Simulation summary

| crystal | symmetry | case | functional | remark | electron work function [eV] | lab value |
|---|---|---|---|---|---|---|
| (0001) trigonal AgAu₂ surface | P3̄m1, trigonal | t_film = 14.1 Å | PBEsol+D3(BJ) | - | 5.09 | - |
| Bi₃SbSe₃Te₃ | - | Br_Se defect (next to 3 Bi) in a sheet, 1 out of 6 | r2SCAN | doubtful | 4.38 | - |
| CoPt | - | (112̄0) surface slab, roughly 8 Å in thickness, a {110} face of the cubic parent, outermost cobalt substituted with iridium | r2SCAN | - | 5.11 | - |
| (010) orthorhombic Al₃Ni₂Pt surface | Cmmm, orthorhombic | t_film = 12.3 Å | PBEsol | - | 4.82 | - |
| (101) tetragonal NbRu₅Ti₄ surface | P4/m, tetragonal | t_film = 5.6 Å | r2SCAN+rVV10 | - | 3.88 | - |
| ordered Sn₀.₅Ge₀.₅SSe | - | Ga_Ge defect in a sheet, 25% Ga doping | vdW-DF-cx | doubtful | 6.24 | - |
| (111) L12 Cu₃Pt surface | - | t_film = 6.5 Å | PBEsol | - | 5.13 | - |
| TiC (titanium monocarbide) | - | (001) surface slab, with a thickness of about 11 Å | vdW-DF2 | - | 4.66 | - |
| WMoC2 | P-3m1 | (10-10) surface, 10.1 Å film | PBEsol | - | 4.68 | - |
| Ru (ruthenium metal) | - | (101̄0) face, t_film = 9.3 Å | PBEsol | - | 4.88 | work function 4.6 eV (single crystal, (10-10) face, recommended from several methods) |
| cubic Te (tellurium) | Pm3̄m, cubic | (001) face, t_film = 6.4 Å | PBE | - | 4.64 | Te (P3121): work function 4.7 eV (contact potential) |
| TiH₂ (titanium dihydride) | - | (110) surface slab, with a thickness of about 8 Å | PBE+SOC | - | 3.17 | - |
| (111) cubic Cu₂Ni surface | Fm3̄m, cubic | t_film = 15.9 Å | vdW-DF-cx | - | 5.17 | - |
| Al (aluminum) | - | (111) face, t_film = 11.6 Å | MS2 | - | 4.06 | work function 4.3 eV (single crystal, (111) face) |
| (001) tetragonal N₂NbTi surface | I4₁/amd, tetragonal | t_film = 4.3 Å | LDA | - | 3.29 | - |
| (100) γ-MoNi₃ surface | - | t_film = 6.3 Å | PBEsol | - | 5.07 | - |
| tetragonal CuO (copper(II) oxide) | P4₂/mmc, tetragonal | (101) face, t_film = 10.1 Å | PBE | - | 4.97 | CuO (tenorite, C2/c): work function 5.3 eV |
| Cu (copper) | - | (001) face, t_film = 10.7 Å | r2SCAN | - | 4.48 | work function 4.6 eV (single crystal, (001) face) |
| (110) β-lithium aluminide surface | Fd3̄m, cubic | t_film = 4.5 Å | LDA | - | 3.82 | - |
| (110) tetragonal CN₄Nb₃Ta₂ surface | I4/mmm, tetragonal | t_film = 8.8 Å | r2SCAN | - | 3.14 | - |
| (100) orthorhombic MgPb surface | Pmma, orthorhombic | t_film = 10.7 Å | r2SCAN+rVV10 | - | 3.78 | - |
| (001) orthorhombic RhRu₂ surface | Cmcm, orthorhombic | t_film = 6.4 Å | optB88-vdW | - | 5.34 | - |
| (101̄0) trigonal Al₂Zn surface | P3̄m1, trigonal | t_film = 12.1 Å | PBEsol | - | 4.29 | - |
| (112̄0) CoO₂Pt delafossite surface | - | t_film = 8.6 Å | r2SCAN+rVV10 | - | 4.83 | - |